r²SCAN+U+rVV10 run on TiO(SO3) (I-4) finished: ΔHf = -2.20 eV per atom
r²SCAN run on PdBe (P2_13) finished: ΔHf = -0.46 eV per atom
r²SCAN+rVV10 run on SrMoAs2 (I-42d), NM calculation finished: ΔHf = -0.32 eV per atom
r²SCAN+rVV10 run on TiRu2O7 (P4_2/mmc) finished: ΔHf = -1.64 eV per atom
r²SCAN+rVV10 run on Co3Sb4 (C2/m) finished: ΔHf = -0.01 eV per atom
r²SCAN run on VWNi2 (P2_1/m) finished: ΔHf = -0.13 eV per atom
r²SCAN run on CaMgNb2O6 (P42/nmc) finished: ΔHf = -2.90 eV per atom
r²SCAN run on Bi2MoO6 (Cmce) finished: ΔHf = -1.69 eV per atom
r²SCAN run on Co3Ga2 (I4/mmm) finished: ΔHf = -0.11 eV per atom
r²SCAN run on TaSi2N4 (P63/mmc) finished: ΔHf = -1.19 eV per atom
r²SCAN run on YRh (Cmcm) finished: ΔHf = -0.81 eV per atom [lab value: YRh (Pm-3m): formation enthalpy -0.789 eV/atom (298 K, high temperature calorimetry)]
r²SCAN+U run on BaCuFeF6 (P2_1/c) finished: ΔHf = -2.86 eV per atom
r²SCAN run on Lu2RuB6 (Pbam) finished: ΔHf = -0.80 eV per atom
r²SCAN+rVV10 run on Ti2VMoTe5 (C2/m) finished: ΔHf = -0.59 eV per atom
r²SCAN run on CaAu5 (F-43m) finished: ΔHf = -0.44 eV per atom
r²SCAN+rVV10 run on ScNbOSe3 (C2/m) finished: ΔHf = -1.81 eV per atom
r²SCAN run on CuAgC (P3) finished: ΔHf = 0.06 eV per atom
r²SCAN run on Ta4Nb2MnFe6H3 (R32) finished: ΔHf = -0.06 eV per atom
r²SCAN+rVV10 run on GeSb2S7 (P-1) finished: ΔHf = -0.19 eV per atom
r²SCAN run on ZrB8 (C2/m) finished: ΔHf = -0.25 eV per atom
r²SCAN run on MgGa2O2 (P3m1) finished: ΔHf = -1.77 eV per atom
r²SCAN run on Mg2MoCr3C2 (P6_3/mmc) finished: ΔHf = 0.09 eV per atom
r²SCAN run on YSc2Ge (P2_1/m) finished: ΔHf = -0.60 eV per atom
r²SCAN run on LiCuMg3Se4 (P-42m), NM calculation finished: ΔHf = -1.17 eV per atom
r²SCAN run on Sr2Lu2O5 (Pbam) finished: ΔHf = -3.43 eV per atom
r²SCAN run on WNiRu (Amm2) finished: ΔHf = -0.04 eV per atom
r²SCAN+rVV10 run on AuSb4P5 (P2) finished: ΔHf = 0.01 eV per atom
r²SCAN run on Mg2Cr3VS8 (R-3m) finished: ΔHf = -1.26 eV per atom
r²SCAN run on Ga2IrO5 (P2_1/c) finished: ΔHf = -1.62 eV per atom
r²SCAN run on SrW5Si3 (Pmma) finished: ΔHf = -0.16 eV per atom
r²SCAN run on V2CrH6 (Immm) finished: ΔHf = -0.21 eV per atom
r²SCAN run on Cr4Si3 (I222) finished: ΔHf = -0.12 eV per atom